First-principles data

r²SCAN on HSE06 geometries gives a Mn dopant on an Al site (Mn_Al) in AlN (charge +2, spin 1, about C3v symmetry, nucleus: N with 1 Mn at 1.80 Å and 3 Al at 1.98 to 2.00 Å, 1.8 Å from the atom with the most spin, mean of 3 alike) a CQ(¹⁴N) of 1.73 MHz and a spin-up minus spin-down electron count in the atom's Voronoi cell of -0.011 electrons.